At the HSE06 level, Mn on Al's site in Al7BN8 (Cm) (an ordered alloy, on the 4b site with 4 N neighbours at a mean 1.90 Å) (remark: less sure for a partly filled d or f shell; the host's gap may be too narrow; this method missed its lab check) shows a charge-state transition level (+1/+2) referenced to the VBM of 1.15 eV, a charge-state transition level (+1/+2) under the CBM of 3.89 eV, a charge-state transition level (0/+1) referenced to the VBM of 1.40 eV, a charge-state transition level (0/+1) under the CBM of 3.64 eV, a charge-state transition level (-1/0) referenced to the VBM of 2.22 eV and a charge-state transition level (-1/0) under the CBM of 2.83 eV. At the r2SCAN with semicore states level, an In atom (bonded to 6 O at 2.13 to 2.37 Å) in amorphous oxide with a metal composition of In:Ga:Zn = 2:1:2 (defect-free, quenched sample 7) (remark: such values missed their lab check, which had only other elements; a learned potential made the glass) shows a quadrupole coupling constant C_Q of ¹¹⁵In of 156 MHz. According to rev-vdW-DF2, an adlayer of Cp on Ir(100) (1.86 nm² cell) (remark: not checked against measurements; a forced packing, past saturation) has an integral formation energy per adsorbate at 3.8 nm⁻², CH4(g)/H2(g) references of 4.00 eV, an integral formation energy per adsorbate at 4.3 nm⁻², CH4(g)/H2(g) references of 4.51 eV and an integral formation energy per adsorbate at 4.8 nm⁻², CH4(g)/H2(g) references of 4.96 eV. According to r2SCAN-D4//ωB97X-D3(BJ), the gas-phase reaction Pt(CH3)2(cod) + N2H4 → Pt(CH3)2(NH2)2(cod) (cod: 1,5-cyclooctadiene) (remark: the same calculation in ωB97M-V missed its lab check on transition metals' reaction enthalpies; the path may end in a higher isomer of the product) has a ΔH of reaction at 298 K of 16.5 kJ mol⁻¹. According to G0W0@ωB97X-D3(BJ)//ωB97X-D3(BJ), gaseous Mg(OEt) (name: ethoxomagnesium) (remark: not checked against measurements) has an ionization energy of occupied level 1, counted from the highest, degenerate levels grouped of 7.6 eV, an ionization energy of occupied level 2, counted from the highest, degenerate levels grouped of 9.4 eV, an ionization energy of occupied level 3, counted from the highest, degenerate levels grouped of 12.8 eV, an ionization energy of occupied level 4, counted from the highest, degenerate levels grouped of 13.0 eV, an ionization energy of occupied level 5, counted from the highest, degenerate levels grouped of 13.7 eV and an ionization energy of occupied level 6, counted from the highest, degenerate levels grouped of 15.1 eV. At the detailed balance with unit sticking on RPBE//rev-vdW-DF2 level, Al(dmap)I2 adsorbed on Al-terminated NiAl(100) (dmap: 1-dimethylamino-2-propoxide) (remark: the same calculation in rev-vdW-DF2 missed its lab check on binding energies; some starts fell apart, so it may be short-lived) shows a lg(k_des/s⁻¹) at T = 200 °C of 6.7, a lg(k_des/s⁻¹) at T = 300 °C of 8.7 and a lg(k_des/s⁻¹) at T = 400 °C of 10.2. At the r2SCAN on HSE06 geometries level, F on N's site next to Mg on Ga's site in wurtzite GaN (P63mc) (charge 0, spin 1/2, about C1 symmetry, nucleus: Ga with 3 N at 1.95 to 1.96 Å, with the most spin) (remark: this charge is never the stable one) shows an e²qQ/h for ⁶⁹Ga of 23.3 MHz and a local spin population from Voronoi analysis of 0.390 electrons. According to r2SCAN+rVV10, the etch step *Sn + *OH + HBr(g) → *Sn-Br + H2O(g) (HBr turning OH into H2O; once the site has reacted with 1 HBr) on bare rutile SnO2(110) (1.29 nm² cell) (remark: not checked against measurements; no saddle was found; sensitive to the slab's thickness) has a ΔE‡ relative to the initial state of the path of 0.00 eV. At the LAK ΔSCF on r2SCAN geometries level, an O atom (neighbours Ga at 1.84 Å (which has 4 O), In at 2.11 Å (5 O), In at 2.17 Å (5 O); 2.37 Å from the defect) at an O vacancy holding one H (charge +1; as H on metal; the missing O was bonded to 1 In, 1 Ga and 2 Zn; nearest metals Zn at 1.8 Å, Zn at 1.9 Å, In at 2.2 Å, Ga at 2.3 Å and Zn at 3.4 Å) in amorphous oxide with a metal composition of In:Ga:Zn = 2:1:3 (remark: not checked against measurements; a learned potential made the glass; without the cell's charged background, about 0.2 eV higher per unit of positive charge) shows an EB(O 1s) − ⟨EB(O 1s, defect-free film)⟩ of 0.40 eV. According to LAK on r2SCAN geometries, an O atom (bonded to 3 In and 1 Ga; 3.28 Å from the defect) at an O vacancy holding two H (charge +2; as one H on metal and a hydroxyl; the missing O was bonded to 1 In, 2 Ga and 1 Zn; nearest metals Ga at 1.7 Å, Zn at 2.0 Å, In at 2.2 Å, Ga at 2.9 Å and In at 3.8 Å) in amorphous In-Ga-Zn oxide (In:Ga:Zn = 2:1:1) (remark: such values missed their lab check; a learned potential made the glass) has a ¹⁷O quadrupole coupling constant (C_Q) of -3.48 MHz. According to r2SCAN ΔSCF on r2SCAN+rVV10 geometries, a C atom (in C2H3O2; bonded to 2 O and C) of reacted acetic acid (split into C2H3O2 (on Al) and H (on O)) on clean α-Al2O3(1-102) slab (coverage 0.82 per nm²) (remark: not checked against measurements; other products may be lower; less sure, as electrons probably drifted into a level that the hole pulls down) has a C 1s core-electron binding energy shift (ΔCEBE) relative to C bound to 2 O and C in an isolated AcOH molecule of -0.70 eV and a core-hole screening contribution to the C 1s binding energy shift with respect to C bound to 2 O and another C in gaseous AcOH of -1.61 eV. At the rev-vdW-DF2 level, the band of the C-C stretch of CH bonded to two C and Hf (the lower in wavenumber of 2 such; one mode per cell) at the reacting site before the step O-Hf(C5H5)(OH)2* + H2O → O-Hf(OH)3* + CpH (earlier: HfCp(NMe2)3 binds at O-H and loses NMe2 as HNMe2, then H2O replaces the grafted group's NMe2 with OH, releasing HNMe2 (twice)) on α-cristobalite SiO2(101) with 4.9 single silanols per nm² (1.6 nm² cell) shows an average length of the stretching bonds of 1.422 Å. At the r2SCAN on r2SCAN+rVV10 geometries level, a C atom (bonded to 2 C and F, and to Mg of the surface) of intact adsorbed hexafluorobutadiene on bare MgO(100) (coverage 0.71 per nm²) (remark: at best metastable, as a reacted form is lower) shows a C Bader charge (ground state) of 0.25 e, a Bader charge of C with the core hole (hole charge included) of -0.61 e and a Bader electrons gained by the adsorbate upon core-hole creation (overestimates the charge transfer) of 0.20. At the r2SCAN+rVV10 level, a bilayer of GaSe-type Ga2SSe (Se-Ga-Ga-S from the bottom) on GaSe-type Ga2SSe (S-Ga-Ga-Se from the bottom) sliding from AbbA BaaB to AbbA CbbC stacking (sites lettered from the bottom, anions in capitals) (remark: not checked against measurements; the shear stress is rough) shows a peak interlayer shear stress (out of AbbA BaaB stacking) of 254 MPa. According to LAK on r2SCAN geometries, an In atom (neighbours O at 2.08, 2.19, 2.22, 2.23, 2.25 and 2.61 Å; nearest metal Ga at 3.09 Å; 3.42 Å from the defect) at an O vacancy with one H 2.7 Å away (charge 0; as H on metal; the missing O was bonded to 2 In and 2 Ga; the metals nearest to the vacant site are In at 1.9 Å, Ga at 2.1 Å, In at 2.2 Å, Ga at 2.5 Å and Ga at 3.6 Å) in amorphous In-Ga oxide (In:Ga = 2:1) (remark: not checked against measurements; a learned potential made the glass; the isotropic part lacks core polarization; this form is never the stable one in HSE06) has a ¹¹⁵In Fermi contact hyperfine coupling of 52.7 MHz, an A_min(¹¹⁵In) (hyperfine principal value of smallest magnitude) of 50.8 MHz, a principal hyperfine parameter Aii of ¹¹⁵In (second largest in magnitude) of 51.0 MHz and a largest-magnitude principal value of the ¹¹⁵In hyperfine tensor of 56.4 MHz. According to r2SCAN + a Boltzmann size-effect model, Au3Hf (Pmmn) ((101) top surface, current in that plane and perpendicular to [010], single crystal with fully diffuse surfaces, with the a axis shorter than b) (remark: not checked against measurements; its bulk resistivity comes from a calculation that missed its lab check) has a line resistivity at 295 K (5 nm CD, aspect ratio 1) of 75.0 μΩ cm, a line resistivity at 295 K (10 nm CD, aspect ratio 1) of 50.6 μΩ cm and a line resistivity at 295 K (20 nm CD, aspect ratio 1) of 38.7 μΩ cm. According to r2SCAN+rVV10, antipolar o-HfO2 (Pbca) with 12.5% Sc cation substitution compensated by 3.12% vacancies on the O sublattice (clamped to the polar phase's (111) plane at +2% biaxial strain, in its own lowest orientation, one quasi-random Hf28Sc4O62 cell) has an effective number of nearest neighbors of Sc of 6.3, a mean bond length at Sc sites of 2.152 Å, an effective number of nearest neighbors of Hf of 6.5, a mean bond length at Hf sites of 2.134 Å, an effective number of nearest neighbors of O of 3.4 and a mean bond length at O sites of 2.136 Å. At the r2SCAN+rVV10//rev-vdW-DF2 level, CH3CH2I adsorbed on Rh(111) precovered with 1.9 (MeCp) per nm² (1.57 nm² cell) (remark: the same calculation in rev-vdW-DF2 missed its lab check on clean surfaces; the slab's lower magnetic state isn't used; the clean surface's cell may differ in width) shows a change in adsorbate binding energy from the clean surface (positive = weakened, negative = strengthened) of 0.21 eV. According to rev-vdW-DF2, NO on the Ru(0001) surface at a 2,4-dimethylpentadienyl precoverage of 1.3 nm⁻² (1.59 nm² cell, dmpd: 2,4-dimethylpentadienyl) (remark: this method missed its lab check on clean surfaces) has an adsorption energy E_ads (negative = bound) of -3.04 eV. According to RPBE//r2SCAN+rVV10, I-exchanged Si(110):H (one H per top Si atom) with 9.6 H per nm² converted to I (1.25 nm² cell) (remark: a rebuilt layer, which a real surface needn't reach; r2SCAN+rVV10 missed its lab check on level shifts) has a vacuum level offset between the modified and unmodified surfaces (modified minus unmodified), referenced to the bulk-like region of the slab of 0.49 eV. According to LAK ΔSCF on r2SCAN geometries, a Ti atom (bonded to 4 N at 2.07 to 2.15 Å and 1 O at 2.14 Å; bonded to the added N; in the electrode's outer plane that the polarization points towards) at interstitial N (1.4 Å outside the electrode's outer plane that the polarization points towards) in a stack of TiN(111)/orthorhombic Hf0.5Zr0.5O2/TiN(111) stack (remark: atoms' shifts narrowly missed their lab check; one small model of the interface; the stack's own moments are left out) has a change in the same atom's Ti 2p binding energy on introducing the defect of 0.26 eV. At the r2SCAN level, cleavage on the (111) plane of LiF (Fm-3m) (cut between atomic planes 1.15 Å apart, with Li outermost on one side and F on the other) (remark: on a k-mesh that may miss the band edges) shows a theoretical band gap at a rigid opening of 0.15 Å of 9.71 eV, a theoretical band gap at a rigid opening of 0.3 Å of 8.82 eV, a theoretical band gap at a rigid opening of 0.45 Å of 7.82 eV, a theoretical band gap at a rigid opening of 0.6 Å of 6.78 eV, a theoretical band gap at a rigid opening of 0.8 Å of 5.38 eV and a theoretical band gap at a rigid opening of 1.05 Å of 3.70 eV. According to r2SCAN, interstitial Cl in a non-crystalline In-Ga-Zn mixed oxide (In:Ga:Zn = 4:1:1 by moles of metal) (at a site where it rests at charge -1 as a chloride ion, with Cl bonded to In at 2.60 Å, In at 2.77 Å, In at 2.85 Å, In at 2.87 Å, Fermi level at the conduction band minimum, against ½Cl2) (remark: a learned potential made the glass; not checked against measurements; one site in one model) has a defect formation energy E^f[X^q] for q = -1 of -0.52 eV. According to HSE06-D3(BJ) on r2SCAN+rVV10 geometries, a bilayer of GaSe-type GaInSe2 (Se-Ga-In-Se from the bottom) in AbbA AccA stacking (sites lettered from the bottom, anions in capitals) (remark: not checked against measurements; sensitive to the layer spacing, which this method didn't relax) has an E − E(AbbA BaaB) of 113.48 meV per unit cell. At the r2SCAN level, the O-O pair (interstitial O) in Mo (Im-3m) (108-site supercell, 2.45 Å apart, sharing no host neighbours, each O beside 4 Mo) shows a relaxation volume change ΔV_rel on pairing of 1.6 Å^3, a max. displacement of a matrix atom of 0.32 Å, an O Bader charge of -1.23 e and a shortest O-Mo interatomic distance of 1.94 Å. At the DD-PBE0 on HSE06 geometries level, the Si vacancy complexed with Sn on the Ge site in zinc-blende SiGe (F-43m) (an ordered alloy, charge 0, spin 1, about C3v symmetry, nucleus: Ge with 3 Si at 2.40 to 2.45 Å, with the most spin, mean of 3 alike) (remark: the ground state is unsure; probably depends on the cell's size; the isotropic part lacks core polarization) shows a ⁷³Ge isotropic HF parameter a of -43.8 MHz and a b(⁷³Ge) (hyperfine tensor with A∥ = a + 2b) of -5.26 MHz. According to HSE06-D3(BJ)//r2SCAN+rVV10, the reaction H2O(g) → OH* + H* (dissociative adsorption; OH goes to the In atom and H to the P atom) at two bonded surface atoms (bare In and bare P) on clean InP(110) slab (1.47 nm² cell) (remark: its k-points omit Γ, so the gap may be too wide) has a theoretical thin-slab band gap with surface states for the starting surface of 2.37 eV, an E_HOMO (slab, vs. vacuum, before reaction) of -5.83 eV, a slab LUMO energy relative to vacuum before the reaction step of -3.46 eV and a theoretical post-reaction bandgap of the thin slab with surface states included and the products still adsorbed of 2.17 eV. According to r2SCAN with HSE06 band edges, Nb on B's site in cubic BAs (F-43m) (remark: unreliable, as a larger cell changes the relaxation energy greatly) has a relaxation energy for electron capture in charge state +1 of 0.10 eV and an average phonon energy for electron capture in charge state +1 of 46 meV. According to PBEsol, Nb substituting for Hf in a TiN(001)/monoclinic HfO2(010)/TiN(001) stack carrying 7.5 extra O atoms per nm² (3.0 Å from the electrode's outer plane at interface 1, at a site bonded to 7 O, 9.4×10¹³ per cm²) (remark: one site in one model; only its sign was checked against measurements) has a change in electron barrier height, ΔΦB,n (positive = higher EWF) of -0.10 eV. According to G0W0@ωB97X-D3(BJ)//ωB97X-D3(BJ), gaseous SO3 (name: sulfur trioxide) has an ionization energy of occupied level 1, counted from the highest, degenerate levels grouped of 13.0 eV, an ionization energy of occupied level 2, counted from the highest, degenerate levels grouped of 14.4 eV, an ionization energy of occupied level 3, counted from the highest, degenerate levels grouped of 15.3 eV, an ionization energy of occupied level 4, counted from the highest, degenerate levels grouped of 18.2 eV and an ionization energy of occupied level 5, counted from the highest, degenerate levels grouped of 18.8 eV. According to r2SCAN ΔSCF on r2SCAN+rVV10 geometries, a surface O atom (bonded to 2 Zr, and to Hf of the adsorbate; 0.7 Å below the adsorbate-free surface's top heavy atom) beside the adsorbed product of the step O-Hf(C5H5)(NMe2)2* + H2O → O-Hf(C5H5)(NMe2)(OH)* + HNMe2 (earlier: HfCp(NMe2)3 binds at O-H and loses NMe2 as HNMe2) on hydroxylated monoclinic ZrO2(001), with 7.5 bridging OH per nm² (coverage 0.93 per nm²) (remark: its lab check passed, but had no case like this; the product may have lower forms) has a binding energy Eb of the oxygen 1s level with respect to the vacuum level of the surface without adsorbates (calibrated to one measured line) of 534.62 eV, an O 1s BE shift from the substrate signal of -0.40 eV, an initial-state contribution to the substrate-referenced oxygen 1s binding-energy shift of -0.47 eV and an O 1s core-level shift from the substrate line (final-state part only) of 0.07 eV. At the HSE06 level, Al on Zr's site next to La on Hf's site in HfZrO4 (Pc) (polar orthorhombic phase, Hf and Zr in alternate (001) planes, charge -1, spin 1/2, about C1 symmetry, nucleus: Hf with 7 O at 2.05 to 2.27 Å, 2.11 Å from the atom with the most spin) (remark: this charge is never the stable one; the isotropic part lacks core polarization) shows a ¹⁷⁷Hf isotropic hyperfine parameter a_iso of -23.7 MHz and a dipolar ¹⁷⁷Hf hyperfine coupling constant T (A∥ = a_iso + 2T) of 0.47 MHz.